Simulation summary

Hg2Zn4Se4TeS (Cm) / PET-MAD-S 1.6 (machine-learned potential) / wavenumber of the lowest-lying optical phonon at the Brillouin zone centre (negative if imaginary): 21.83 1/cm
Ge2BiInSe5 (Cm) / PET-OMat-S (machine-learned potential) / wavenumber of the lowest-lying optical phonon at the Brillouin zone centre (negative if imaginary): -84.55 1/cm
Pt2RbKCs2C4 (Cm), (010) biaxial strain, ε = -3% / DFT (PBEsol) / wavenumber of the lowest-lying optical phonon at the Brillouin zone centre (negative if imaginary): -28.59 1/cm
In4Sb3Bi (P-43m), (001) biaxial strain, ε = +3% / LDA+SOC / wavenumber of the lowest-lying optical phonon at the Brillouin zone centre (negative if imaginary): 31.43 1/cm
Sr3Ba3P3ICl2 (Cm) / PET-OMat-S (machine-learned potential) / wavenumber of the lowest-lying optical phonon at the Brillouin zone centre (negative if imaginary): 50.94 1/cm
Ruddlesden–Popper PbCs2Cl2I2 / DFT (PBEsol) / wavenumber of the lowest-lying optical phonon at the Brillouin zone centre (negative if imaginary): 23.79 1/cm
L10 CuAu, +2% strain applied along the [100] axis / DFT (r2SCAN) / wavenumber of the lowest-lying optical phonon at the Brillouin zone centre (negative if imaginary): 138.6 1/cm
LiBr (P4_2/mnm) / BLYP / wavenumber of the lowest-lying optical phonon at the Brillouin zone centre (negative if imaginary): 28.44 1/cm / mean clamped-ion dielectric constant: 2.574 / static refractive index n(0) averaged over directions: 1.604 / signed birefringence (nε − nω): 0.000; vs observed: LiBr (Fm-3m): electronic permittivity 3.2 (square of refractive index); LiBr (NaCl type, Fm-3m): refractive index 1.784 (at 589 nm, 291 K)
Ir4SrBaGe4 (Cmmm) / DFT (r2SCAN) / wavenumber of the lowest-lying optical phonon at the Brillouin zone centre (negative if imaginary): 74.44 1/cm
Ca2Ta2O7 (Fd-3m) / DFT (r2SCAN) / wavenumber of the lowest-lying optical phonon at the Brillouin zone centre (negative if imaginary): 52.94 1/cm / mean clamped-ion dielectric constant: 4.481 / static refractive index n(0) averaged over directions: 2.117 / signed birefringence (nε − nω): 0.000
Al2SrS4 (I422), (110) biaxial strain, ε = -0.8% / PBEsol+D3(BJ) / wavenumber of the lowest-lying optical phonon at the Brillouin zone centre (negative if imaginary): 51.87 1/cm
RbCsTeF6 (P3), (0001) biaxial strain, ε = -0.5% / DFT (r2SCAN) / wavenumber of the lowest-lying optical phonon at the Brillouin zone centre (negative if imaginary): 44.33 1/cm / mean clamped-ion dielectric constant: 2.367 / static refractive index n(0) averaged over directions: 1.538 / signed birefringence (nε − nω): -0.053
Ni3Pt5Ir (P31m) / DFT (r2SCAN) / wavenumber of the lowest-lying optical phonon at the Brillouin zone centre (negative if imaginary): 64.54 1/cm
Ca2AuO2Br (R-3m) / SevenNet-0 (machine-learned potential) / wavenumber of the lowest-lying optical phonon at the Brillouin zone centre (negative if imaginary): 62.84 1/cm
WMgO4 (P2_1/c) / hybrid DFT (HSE06) / wavenumber of the lowest-lying optical phonon at the Brillouin zone centre (negative if imaginary): 12.95 1/cm
Nb2MoAlC2 (P63mc) / PET-OMAD-S (machine-learned potential) / wavenumber of the lowest-lying optical phonon at the Brillouin zone centre (negative if imaginary): 63.22 1/cm
AlMnF5 (Immm), +2.4% (100) biaxial strain, out-of-plane dimension fixed / DFT (PBEsol) / wavenumber of the lowest-lying optical phonon at the Brillouin zone centre (negative if imaginary): 86.82 1/cm
Na2GeN2 (I4/mmm), (100) biaxial strain, ε = +1.5% / CHGNet 0.3.0 (machine-learned potential) / wavenumber of the lowest-lying optical phonon at the Brillouin zone centre (negative if imaginary): -186.2 1/cm
ZnBiP (I212121) / DFT (PBEsol) / wavenumber of the lowest-lying optical phonon at the Brillouin zone centre (negative if imaginary): 51.20 1/cm
Al3BN2P2 (Cm) / DFT (PBEsol) / wavenumber of the lowest-lying optical phonon at the Brillouin zone centre (negative if imaginary): 141.7 1/cm
Co2N (Pnnm), +1.8% shear strain between [010] and [100] / HISS (remark: doubtful: it relaxed to a cell whose proportions differ from the given one's by over 8%) / wavenumber of the lowest-lying optical phonon at the Brillouin zone centre (negative if imaginary): -784.1 1/cm
Ag4NaBr5 (I4/mmm), +1.6% (001) biaxial strain, out-of-plane dimension fixed / hybrid DFT (HSE06) / wavenumber of the lowest-lying optical phonon at the Brillouin zone centre (negative if imaginary): 21.03 1/cm
beta-AlNi, [110], [001] shear strain component = +4.5% / CHGNet 0.3.0 (machine-learned potential) / wavenumber of the lowest-lying optical phonon at the Brillouin zone centre (negative if imaginary): 163.1 1/cm
TlHPbF6 (P1) / SevenNet-0 (machine-learned potential) / wavenumber of the lowest-lying optical phonon at the Brillouin zone centre (negative if imaginary): 36.21 1/cm